* AlBP2 in P-3m1, No. 164: DFT-LDA cell volume per atom 14.1 A^3/atom
* K2MgCrF6 in I4/mmm, at 10 GPa: PBE0 computed band gap 4.87 eV
* Hf3ZrO8 (hafnium zirconium oxide) in C222, No. 21: LAK formation energy from the elements -3.91 eV/atom
* As2Cl12Cs4Mg in R-3m, No. 166, -0.5% (10-10) biaxial strain: HSE06@PBE computed direct gap E_g,dir 4.148 eV